| formula | space group | method | largest atomic spin magnetic moment [μ_B] |
|---|---|---|---|
| tetragonal VTiTaO$_6$ | No. 102 | r²SCAN | 1.580 |